Computed values

## Al2Ge4Sr3 (C2/m, No. 12), Al-site Tl, substituted fraction x = 1/6
MS0 results
remark: doubtful: it includes the strain energy of another functional's geometry
substitution energy: 0.73 eV

## In4S2Se3 (C2/m, No. 12), Se-site Sb (5-fold site), with 11.1% antimony
HISS results
density of states within about 0.4 eV of the Fermi energy: 0.182 states/eV per atom

## Nb3Ta4 (R-3m, No. 166)
DFT (r2SCAN) results
density of states within about 0.2 eV of the Fermi energy: 1.311 states/eV per atom

## chalcopyrite silver indium sulfide, In-site P, substituted fraction x = 1/8
hybrid DFT (HSE06) results
remark: doubtful: it includes the strain energy of another functional's geometry
substitution energy: 3.10 eV

## AlScZr2 (P4/mmm, No. 123), Zr-site Hf, substituted fraction x = 1/16
WC results
remark: doubtful: it includes the strain energy of another functional's geometry
substitution energy: 0.13 eV

## Pt5Zn4Zr (P4/mmm, No. 123), (110) facet, film thickness 8.2 Å
hybrid DFT (HSE06) results
density of states within about 0.2 eV of the Fermi energy: 0.330 states/eV per atom

## B7N4P3 (Imm2, No. 44)
hybrid DFT (HSE06) results
calculated maximum bandgap in the neighbourhood of the Fermi energy: 1.694 eV
calculated energy separation between the highest filled and lowest empty states: 1.694 eV

## Ac4Mg2NNi2O11 (P4/mmm, No. 123), middle impurity pair
BEEF-vdW results
remark: doubtful: it includes the strain energy of another functional's geometry
defect–defect interaction energy (negative if attractive): 0.075 eV